According to ωB97M-V//ωB97X-D3(BJ), the reactant complex of the gas-phase abstraction Cu(hfac)(vtms) + OH → Cu(Si(CH2)(CH3)2(CHCH2))(hfac) + H2O (doublet; hfac: hexafluoroacetylacetonate, vtms: vinyltrimethylsilane, SiC5H12) (remark: not checked against measurements) has a H − H(separated reactants) at 298 K of -141.2 kJ mol⁻¹.
According to r2SCAN-D4//ωB97X-D3(BJ), the product complex for the gas-phase protonolysis reaction PtH3F3 + H2 → PtH4F2 + HF (triplet) (remark: not checked against measurements; a species has a lower, rearranged form; strong spin-orbit coupling is left out) has a H − H(separated reactants) at 298 K of -111.2 kJ mol⁻¹.
At the PW6B95-D3(BJ)//ωB97X-D3(BJ) level, an intermediate of the gas-phase ligand exchange Pt(CH3)2(cod) + AlH(CH3)2 → PtH(CH3)(cod) + Al(CH3)3 (singlet, with both the old and the new bonds; cod: 1,5-cyclooctadiene) (remark: not checked against measurements) shows a H − H(separated reactants) at 298 K of -76.3 kJ mol⁻¹.
At the PBE0-D3(BJ)//ωB97X-D3(BJ) level, the reactant complex of the gas-phase ligand exchange Mo(CH2CHCH2)Cp(CO)2 + AlH(CH3)2 → MoHCp(CO)2 + Al(CH2CHCH2)(CH3)2 (singlet) (remark: not checked against measurements) shows a H − H(separated reactants) at 298 K of -51.5 kJ mol⁻¹.